Q: What does B2GP-PLYP-D3(BJ)//ωB97X-D3(BJ) give for the gas-phase dissociative ionization e⁻ + Co(NH2)(cod) → Co(NH2) + cod⁺ + 2 e⁻ (cod: 1,5-cyclooctadiene) (remark: not checked against measurements; spin-contaminated)?
A: The thermochemical threshold at 0 K is 10.45 eV.